First-principles data

When atomic Si adsorbed on Co/Si-terminated CoSi(100) is calculated with rev-vdW-DF2, the adsorbate net charge from Bader charge analysis is 0.14 e, the work function shift on adsorption at 1 adsorbate per 1.17 nm² is 0.08 eV and the upper end of the adsorbate's harmonic vibrational spectrum is 292 cm-1. We ran r2SCAN+rVV10 on GaEt3 adsorbed on bare Si0.5Ge0.5(100), with buckled dimers (p(2×2)) (coverage 0.82 per nm², intact) (remark: one random arrangement of the alloy; at best metastable, as a reacted form is lower in r2SCAN+rVV10) and found that its Q$_{Bader}$(adsorbate), net is -0.14 e and its VL shift upon adsorption is -0.11 eV.